Calculated properties

[DFT (r2SCAN)] HfCu2Si2 (space group I4/mmm), no spin: theoretical bandgap = 0.00 eV